Calculations on the removal of one surface atom as SiI(g) on I-covered Si(100) at 3.4 I atoms/nm², starting from the clean p(2×2) buckled-dimer surface (simulation cell with a 1.18 nm² cross-section parallel to the surface) with rev-vdW-DF2//r2SCAN+rVV10 (remark: not checked against measurements; an upper bound) yield an E_removal (easiest site found, any ligands from the surface) of 5.40 eV. With r2SCAN+rVV10, we obtain for the removal of one surface atom as SiF(g) on 4H-SiC(000-1)–H (one H per topmost C) after F substitution at 6.1 sites per nm² (simulation cell with a 0.98 nm² cross-section parallel to the surface) (remark: not checked against measurements; a rebuilt layer, which a real surface needn't reach; an upper bound; on the hexagonally stacked one of this polytype's two terraces) an E_removal (easiest site found, any ligands from the surface) of 8.91 eV. With HSE06//r2SCAN+rVV10, we obtain for the removal of one surface atom as InCl2(g) on initially bare In0.5Ga0.5As(110), after adsorbing 11.0 Cl per nm² (1.46 nm² cell) (remark: not checked against measurements; a rebuilt layer, which a real surface needn't reach; an upper bound; the alloy is an ordered stand-in) an E_removal (easiest site found, any ligands from the surface) of 3.06 eV. Calculations on the removal of one surface atom as InCl3(g) on initially bare InP(110) surface at HCl coverage of 6.1 nm⁻² (simulation cell with a 1.47 nm² cross-section parallel to the surface) with rev-vdW-DF2//r2SCAN+rVV10 (remark: not checked against measurements; a rebuilt layer, which a real surface needn't reach; an upper bound) yield an E_removal (easiest site found, any ligands from the surface) of 1.63 eV. With HSE06//r2SCAN+rVV10, we obtain for the removal of one surface atom as SiCl2(g) on Si0.5Ge0.5(100)-(2×1), with one Cl on each dimer atom, after adsorbing 6.5 O per nm² (1.23 nm² cell) (remark: not checked against measurements; a rebuilt layer, which a real surface needn't reach; an upper bound; one random arrangement of the alloy) an E_removal (easiest site found, any ligands from the surface) of 3.00 eV. With RPBE//r2SCAN+rVV10, we obtain for the removal of one surface atom as NF3(g) on bare HfN(100) following fluorine adsorption, 19.6 × 10¹⁴ cm⁻² F added (simulation cell with a 0.81 nm² cross-section parallel to the surface) (remark: not checked against measurements; a rebuilt layer, which a real surface needn't reach; an upper bound; its electronic state is in doubt; the slab may be too thin) an E_removal (easiest site found, any ligands from the surface) of 15.13 eV. Calculations on the removal of one surface atom as AlF3(g) on bare AlN(10-10) following fluorine adsorption, 6.5 × 10¹⁴ cm⁻² F added (simulation cell with a 0.93 nm² cross-section parallel to the surface) with HSE06//r2SCAN+rVV10 (remark: not checked against measurements; a rebuilt layer, which a real surface needn't reach; an upper bound) yield an E_removal (easiest site found, any ligands from the surface) of 7.76 eV. Calculations on the removal of one surface atom as GeO(g) on Ge(100)-(2×1), with one Cl on each dimer atom, after adsorbing 1.6 O per nm² (1.28 nm² cell) with RPBE//r2SCAN+rVV10 (remark: not checked against measurements; a rebuilt layer, which a real surface needn't reach; an upper bound) yield an E_removal (easiest site found, any ligands from the surface) of 2.26 eV. Calculations on the removal of one surface atom as NF3(g) on clean (100) surface of cubic TaN after uptake of 15.6 F atoms/nm² (simulation cell with a 0.77 nm² cross-section parallel to the surface) with RPBE//r2SCAN+rVV10 (remark: not checked against measurements; a rebuilt layer, which a real surface needn't reach; an upper bound; its electronic state is in doubt; r2SCAN+rVV10's magnetism here may be an artefact; the slab may be too thin; the starting surface has a lower form) yield an E_removal (easiest site found, any ligands from the surface) of 13.77 eV. With RPBE//r2SCAN+rVV10, we obtain for the removal of one surface atom as AlF3(g) on surface obtained from clean α-Al2O3(1-102) by exchanging 4.1 O/nm² for 2 F apiece (simulation cell with a 1.22 nm² cross-section parallel to the surface) (remark: not checked against measurements; a rebuilt layer, which a real surface needn't reach; an upper bound) an E_removal (easiest site found, any ligands from the surface) of 3.06 eV. Calculations on the removal of one surface atom as Ag(g) on O-adsorbed Ag(100) (θ = 3.0 O/nm², initially adsorbate-free surface) (simulation cell with a 1.33 nm² cross-section parallel to the surface) with RPBE//r2SCAN+rVV10 (remark: not checked against measurements; an upper bound) yield an E_removal (easiest site found, any ligands from the surface) of 2.27 eV. Calculations on the removal of one surface atom as Rh(g) on N-adsorbed Rh(111) (θ = 1.3 N/nm², initially adsorbate-free surface) (simulation cell with a 0.75 nm² cross-section parallel to the surface) with rev-vdW-DF2//r2SCAN+rVV10 (remark: not checked against measurements; an upper bound; its electronic state is in doubt; r2SCAN+rVV10's magnetism here may be an artefact) yield an E_removal (easiest site found, any ligands from the surface) of 7.77 eV.